RhAl (No. 221), substitutional cobalt impurity at the rhodium site, chemical potentials bounded by the elemental phases or spontaneous vacancy formation, competing compounds not considered by RPBE on r2SCAN geometries (remark: not checked against measurements) → heat of solution of bulk cobalt at the Rh-rich limit 0.93 eV, heat of solution of bulk cobalt at the Al-rich limit -0.66 eV
Hf (P63/mmc), Ag on Hf's site by PBEsol on r2SCAN geometries (remark: not checked against measurements) → E_sol(Ag) vs. bulk Ag 0.24 eV
V2AlC (No. 194), oxygen at an interstitial site, lowest-energy site, O coordinated by 3 Al and 2 V, O from H2O with H2 as by-product by PBEsol on rescaled r2SCAN geometries (remark: not checked against measurements) → solution energy E_sol excluding zero-point energy -0.54 eV, ZPE-corrected solution energy (ZPE from r2SCAN) -0.75 eV
RuSi (No. 221), substitutional yttrium impurity at the ruthenium site, chemical potentials bounded by the elemental phases or spontaneous vacancy formation, competing compounds not considered by PBEsol on r2SCAN geometries (remark: not checked against measurements; may not be converged with the cell's size) → heat of solution of bulk yttrium at the Ru-rich limit 3.06 eV, heat of solution of bulk yttrium at the Si-rich limit 2.14 eV
PtAl2 (Fm-3m), Pd on Pt's site by optB86b-vdW on r2SCAN geometries (remark: not checked against measurements) → solution energy of Pd relative to bulk Pd and bulk Pt 0.83 eV
Ni2Al3 (No. 164), substitutional molybdenum impurity at the aluminum site, lowest-energy inequivalent site by RPBE on r2SCAN geometries (remark: not checked against measurements) → solution energy of Mo relative to bulk Mo and bulk Al 2.25 eV
extra Ni atom in OSG (SiCOH) with a CH3:Si ratio of 1:3, charge state -1, E_F at midgap, averaged over the lowest-energy site of each cell by r2SCAN+rVV10 on r2SCAN geometries (remark: not checked against measurements; the glass is a bond-switching model) → E_sol vs. bulk Ni 5.00 eV, solution energy relative to an isolated Ni atom 0.15 eV
ZrN (Fm-3m), Ge on Zr's site, rich limits set by the pure elements or spontaneous vacancies, ignoring other compounds by PBEsol on r2SCAN geometries (remark: not checked against measurements) → heat of solution of bulk germanium at the Zr-rich limit 4.89 eV, heat of solution of bulk germanium at the N-rich limit 1.91 eV
Re interstitial in a-Ni50Zr50, initially placed in the largest voids and relaxed, averaged over sites by RPBE on r2SCAN geometries (remark: not checked against measurements; a learned potential made the glass) → E_sol vs. bulk Re 0.47 eV
TiSi (No. 62), osmium at an interstitial site by RPBE on r2SCAN geometries (remark: not checked against measurements) → E_sol(Os) vs. bulk Os 3.96 eV
non-crystalline MgSiO3, one Ne atom, lowest-energy solute site in one amorphous cell, centred 2.62 Å from the nearest atom of the solute-free host, minimum solute–host separation r(Ne–O) = 2.71 Å by r2SCAN on r2SCAN+rVV10 geometries (remark: not checked against measurements; a learned potential made the glass) → incorporation energy E_inc (free-gas reference, negative means bound) 0.08 eV
interstitial Mo atom in low-density a-SiO2, charge state +2, E_F at midgap, averaged over the lowest-energy site of each cell by DD-PBE0 on r2SCAN geometries (remark: not checked against measurements; the glass is a bond-switching model) → solution energy relative to an isolated Mo atom -1.81 eV